Calculated properties

HSE06 gives AgAlGeSe4 (space group I-4) a calculated smallest direct gap of 2.512 eV. HSE06 gives Ga3Al2BAs6 (space group P3m1, #156) (+1.6% (0001) biaxial strain) a calculated smallest direct gap of 0.581 eV, an energy relative to the unstrained cell of 5.854 meV/atom and a mean in-plane stress, positive in tension of 2.669 GPa. Experimentally, CdO (Fm-3m) has a smallest direct gap of 2.3 eV (approximate). LDA gives cadmium oxide (space group Pm-3n, #223) a calculated smallest direct gap of 0.150 eV. rVV10 predicts that ZrPtSSe3 (space group P3m1) (+0.75% biaxial strain in the (0001) plane) (remark: doubtful: the gap is so narrow that the bands may be crossed or inverted) has a calculated smallest direct gap of 0.663 eV. PBEsol0 predicts that Mg2Pb3S5 (space group R-3m, #166) (-2% uniaxial strain parallel to [1-100]) has a calculated smallest direct gap of 1.829 eV, an energy relative to the unstrained cell of 2.104 meV/atom and a uniaxial stress, positive in tension of -1.512 GPa. HSE06 gives BaZn2Pb3S6 (space group C2/m) a calculated smallest direct gap of 1.567 eV. GW (G0W0@r²SCAN) predicts that Cd5ZnS6 (space group P3m1, #156) has a calculated smallest direct gap of 2.181 eV. rev-vdW-DF2 predicts that SnC5Si2 (space group I-4, #82) has a calculated smallest direct gap of 0.972 eV. HSE06 gives Sc3InN4 (space group Pm-3m) (at 7.5 GPa) a calculated smallest direct gap of 1.764 eV. HSE06 predicts that SrZrSO6 (space group P312) (+3.6% shear strain between [11-20] and [0001]) has a calculated smallest direct gap of 4.001 eV. DD-RSH-CAM predicts that TiW2O8 (space group C2/m, #12) (lattice fixed to that of ZrW2O8) has a calculated smallest direct gap of 5.094 eV. r²SCAN+SOC predicts that Cs2GeP2 (space group Ibam, #72) (-3.6% (100) biaxial strain) has a calculated smallest direct gap of 1.883 eV.